Calculated properties

According to B3LYP-D4/C-PCM with 12 explicit outer waters, the [Pd(C2O4)(H2O)2] species in an aqueous medium (square planar, singlet, ligand bound by 2 carboxyl O; ligand, in any protonation state: oxalate) has a ⟨r(Pd–O_carboxyl)⟩ of 2.006 Å, a d_avg(Pd–OH₂) of 2.058 Å, a number of solute–H···OH₂ hydrogen bonds to the outer waters of 4 and a number of H-bonds accepted by the solute from the outer waters of 5.